First-principles data

formula, symmetry, theory, calculated energy gap [eV]
SnAs2O7, C2, evGW0, 5.81